{"formula": "CrB-type ScSi", "xc": "linear response in r²SCAN", "electron-phonon coupling λ in r2SCAN": 0.24}
{"formula": "titanium molybdenum carbide (TiMo2C2)", "sg": "P-3m1", "xc": "linear response in r²SCAN", "electron-phonon coupling λ in r2SCAN": 0.43}
{"formula": "Ra-Hg-Sn-Bi compound Ra8Hg4Sn3Bi", "sg": "Pm-3m", "xc": "linear response in r²SCAN", "electron-phonon coupling λ in r2SCAN": 0.29}
{"formula": "Ti-Ta compound TiTa3", "sg": "C2/m", "xc": "linear response in r²SCAN", "electron-phonon coupling λ in r2SCAN": 1.19}
{"formula": "Zr4Mo4Ge3C5", "sg": "P-3m1", "xc": "linear response in r²SCAN", "electron-phonon coupling λ in r2SCAN": 0.86}
{"formula": "nickel beryllium silicide (Ni2BeSi)", "sg": "Fm-3m", "xc": "linear response in r²SCAN", "electron-phonon coupling λ in r2SCAN": 0.41}